Mo3Al (space group Pm-3n), He interstitial, most stable site, He next to 3 Mo and 2 Al / DFT (r2SCAN) / Bader charge of He: -0.20 e / Bader volume of He: 3.6 Å³
CoSi (space group P213), He interstitial, another low site, He next to 1 Co and 3 Si, 1.51 Å from the nearest ideal Co site / DFT (r2SCAN) / Bader charge of He: -0.22 e / Bader volume of He: 3.4 Å³